{"formula": "barium nickel hydride (BaNiH₄)", "sg": "Cmcm", "xc": "the RPA on a reaction (on r2SCAN's orbitals, with some energies from r2SCAN)", "remark": "from its rivals", "RPA mean reaction energy for full H₂ release [eV per molecule]": 0.95}